DFT-r2SCAN predicts that Ni$_2$ZrB$_2$ in Cmc2$_1$ has an interband ε2 (3 eV) of 12 and an interband ε2 (5 eV) of 7.8.